DFT results

We ran DFT (PBEsol) on W2SeO9 (space group Cmmm) (on the lattice of W2MoO9) (remark: doubtful) and found that its near-Fermi-level density of states (DOS, window half-width ≈ 0.4 eV) is 0.314 states/eV per atom. When Re3MoS4Se4 (space group Pm, no. 6) is calculated with PBE+D3(BJ), the near-Fermi-level density of states (DOS, window half-width ≈ 0.4 eV) is 0.380 states/eV per atom. We ran DFT-LDA on RbAgF3 (space group Pm-3m) (started as I4/mcm) and found that its near-Fermi-level density of states (DOS, window half-width ≈ 0.4 eV) is 0.253 states/eV per atom, its Hill-averaged shear modulus G_H is 21.75 GPa, its Hill-averaged Young's modulus is 59.96 GPa, its single-crystal elastic constant C11 is 130.7 GPa, its single-crystal elastic constant C12 is 57.75 GPa and its single-crystal elastic constant C44 is 15.19 GPa. We ran DFT (PBE) on Sr3CrN3 (space group P6_3/m, no. 176) and found that its near-Fermi-level density of states (DOS, window half-width ≈ 0.4 eV) is 0.271 states/eV per atom.